Calculated properties

Within transition-state theory on r2SCAN+rVV10 (no better than guessing on published processes), the initial uptake of tricarbonyl(trimethylenemethane)ruthenium with no inhibitor on Si0.5Ge0.5(100), with OH on each dimer's Si and H on its Ge, on alternate sides of the row versus amorphous SiO2 with 4.1 OH per nm² (precursor at 10 Pa) (remark: this method missed its lab check on sticking probabilities; first steps on ideal surfaces, not a film's selectivity; one patch of a glass that a learned potential made; the limits are for a further step that takes 1 s or no time; the reference surface relaxed to a lower form; the slab has a lower form; this approach missed its lab check on selectivity; uptake on hydroxylated SiGe is rough) is found to have a lower limit of log10 of the uptake rate on hydroxylated SiGe over that on SiO2 (250 °C) of -5.2, a lower limit of log10 of the uptake rate on hydroxylated SiGe over that on SiO2 (350 °C) of -6.4, a upper limit of log10 of the uptake rate on hydroxylated SiGe over that on SiO2 (250 °C) of -1.1 and a upper limit of log10 of the uptake rate on hydroxylated SiGe over that on SiO2 (350 °C) of 1.1.